Formula, System, Theory, Shortest S-Mo distance [Å], Bader charge of the S solute [e], "Expansion normal to the boundary, relative to the clean one [Å]"
S at the Σ11 (332)[1-10] symmetric tilt grain boundary in bcc Mo, "interstitial, 4.3 solute atoms per nm²", DFT-r2SCAN, 2.28, -1.15, 0.37